First-principles data

With transition-state theory on rev-vdW-DF2 with r2SCAN+rVV10's prefactor, we obtain for a single S adatom on clean GaN(10-10) (remark: the same calculation in r2SCAN+rVV10 missed its lab check on barriers; the program warned about an electronic state; assumes that the spin changes freely along the path) a hop frequency per pathway in the second easiest direction at 25 °C of 2.2e-15 s⁻¹, a hop frequency per pathway in the second easiest direction at 100 °C of 9.5e-10 s⁻¹, a hop frequency per pathway in the second easiest direction at 250 °C of 0.0025 s⁻¹ and a hop frequency per pathway in the second easiest direction at 400 °C of 9.3 s⁻¹.

With transition-state theory on HSE06//r2SCAN+rVV10 with r2SCAN+rVV10's prefactor, we obtain for a single Cl adatom on bare rutile TiO2(110) (remark: the same calculation in r2SCAN+rVV10 missed its lab check on barriers; it may desorb before it hops; the program warned about an electronic state; may depend on the cell and k-mesh; depends on the slab's thickness) a hop frequency per pathway in the second easiest direction at 25 °C of 430000 s⁻¹, a hop frequency per pathway in the second easiest direction at 100 °C of 1e+07 s⁻¹, a hop frequency per pathway in the second easiest direction at 250 °C of 3.6e+08 s⁻¹ and a hop frequency per pathway in the second easiest direction at 400 °C of 2.6e+09 s⁻¹.

Calculations on an isolated Ga adatom on W(100) with transition-state theory on RPBE with r2SCAN+rVV10's prefactor (remark: the same calculation in r2SCAN+rVV10 missed its lab check on barriers) yield a hop frequency per pathway in the second easiest direction at 25 °C of 2.6e-10 s⁻¹, a hop frequency per pathway in the second easiest direction at 100 °C of 7.8e-06 s⁻¹, a hop frequency per pathway in the second easiest direction at 250 °C of 1.0 s⁻¹ and a hop frequency per pathway in the second easiest direction at 400 °C of 680 s⁻¹.

With transition-state theory on RPBE with r2SCAN+rVV10's prefactor, we obtain for an isolated Ga adatom on the clean (010) surface of NiSi (space group Pnma, shortest axis b) (remark: the same calculation in r2SCAN+rVV10 missed its lab check on barriers; probably depends on the cell's size; the thin slab distorts; the surface is metastable, as it has a lower form) a hop frequency per pathway in the second easiest direction at 25 °C of 0.099 s⁻¹, a hop frequency per pathway in the second easiest direction at 100 °C of 58 s⁻¹, a hop frequency per pathway in the second easiest direction at 250 °C of 84000 s⁻¹ and a hop frequency per pathway in the second easiest direction at 400 °C of 4.8e+06 s⁻¹.

Calculations on a single H adatom on bare RuO2(110) with transition-state theory on RPBE with rev-vdW-DF2's prefactor (remark: the same calculation in r2SCAN+rVV10 missed its lab check on barriers; the slab's magnetism may be an artefact) yield a hop frequency per pathway in the second easiest direction at 25 °C of 2.4e-23 s⁻¹, a hop frequency per pathway in the second easiest direction at 100 °C of 3.7e-16 s⁻¹, a hop frequency per pathway in the second easiest direction at 250 °C of 6.1e-08 s⁻¹ and a hop frequency per pathway in the second easiest direction at 400 °C of 0.0022 s⁻¹.